Simulation summary

1. stannite-type Cu2CdSnTe4, antisite tin on the copper sublattice (SnCu), in the growth that favours it most: r2SCAN+rVV10 with HSE06 band edges (remark: further charges may be stable) formation energy (charge +3, Fermi level at VBM) 1.17 eV, formation energy (charge +2, Fermi level at VBM) 1.09 eV, formation energy (charge +1, Fermi level at VBM) 1.12 eV, formation energy (charge 0, Fermi level at VBM) 1.81 eV
2. β-Ga2O3 (C2/m), pair made of a lithium interstitial and sulfur substituting for oxygen (Li_i–S_O): PBE0 binding energy of the complex (energy released on pairing) for S_O²⁺ + Li_i⁺ -> (S_O-Li_i)³⁺ -0.47 eV, binding energy of the complex (energy released on pairing) for S_O⁰ + Li_i⁺ -> (S_O-Li_i)⁺ 0.03 eV
3. Y3CuSiS7 (P6_3), missing sulfur atom (VS), site 6c at 0.11 0.58 0.74: DD-RSH-CAM (remark: further charges may be stable) (2+/0) charge transition level above the VBM 1.65 eV, (2+/0) charge transition level below the CBM 1.48 eV
4. LaCuS2 (P21/c), Co on Cu's site: hybrid DFT (HSE06) (+/0) charge transition level above the VBM 0.94 eV, (+/0) charge transition level below the CBM 1.25 eV
5. LaInS3 (Pnma), Ho on La's site, in the growth that favours it most: r2SCAN with HSE06 band edges defect formation enthalpy with the Fermi energy at midgap 0.78 eV
6. huntite (CaMg3(CO3)4), (01-12) slab, terminated by half a plane of O over MgC, half a plane of O and O: DFT (r2SCAN) surface relaxation Δz of the outer O atoms (relative to the slab center, outward positive) -0.28 Å
7. ZnAl2GeN4 (I-42m), lithium substituting for zinc (LiZn): hybrid DFT (HSE06) (remark: further charges may be stable) (0/-) charge transition level above the VBM 0.75 eV, (0/-) charge transition level below the CBM 3.48 eV
8. NbVF6 (P-1), (101) surface, ending in half a plane of F over F, from the bulk band edges: hybrid DFT (HSE06) ionization energy 5.57 eV
9. RbHfF5 (Cmce), interstitial H: DD-RSH-CAM (+/-) charge transition level above the VBM 9.16 eV, (+/-) charge transition level below the CBM 4.03 eV
10. B2 FeCo, (100) slab, terminated by Fe over Co and, on the other side, terminated by Co over Fe: DFT (r2SCAN) mean E_surf 2.97 J/m², isotropic part of the mean tensile surface stress 2.4 N/m
11. monoclinic ZrO2, pair made of a missing oxygen atom and yttrium substituting for zirconium (VO–YZr): hybrid DFT (HSE06) (remark: shallow levels aren't counted) most positive stable net charge 1 e, lowest stable charge state -1 e
12. CrNb4S8 (P6_3/mmc), single silicon impurity atom: DFT (r2SCAN) (remark: it replaces Cr) ΔH_soln (at solute saturation) 0.99 eV, volume change of the host lattice -1.0 Å³ per solute atom